We ran PBE on BaPtIn2 in Cmcm and found that its magnetization M is 0.00 μ_B/atom.
We ran optB86b-vdW on boron nitride in R-3m and found that its magnetization M is 0.00 μ_B/atom.
When BaCaPb in P63/mmc is calculated with PBE, the magnetization M is 0.00 μ_B/atom.
We ran r2SCAN+rVV10 on Ti7C4O4 in P-3m1 and found that its magnetization M is 0.00 μ_B/atom.
When Ra3BaPt2 in P-4m2 is calculated with r2SCAN, the magnetization M is 0.00 μ_B/atom.
We ran r2SCAN on RbBH4 in Pnma and found that its magnetization M is 0.00 μ_B/atom.
We ran r2SCAN+rVV10 on SnO(SO4) in C2/c and found that its magnetization M is 0.00 μ_B/atom.
When BaAlGe in P-6m2 is calculated with r2SCAN, the magnetization M is 0.00 μ_B/atom.
When CaAgTeF in P4/nmm is calculated with r2SCAN+rVV10, the magnetization M is 0.00 μ_B/atom.
When AsTe in C2/m is calculated with r2SCAN, the magnetization M is 0.00 μ_B/atom.
When Ca3BeTiN4 in Pnna is calculated with PBEsol, the magnetization M is 0.00 μ_B/atom.
When NaZn2Ge2 in I4/mmm is calculated with PBE, the magnetization M is 0.00 μ_B/atom.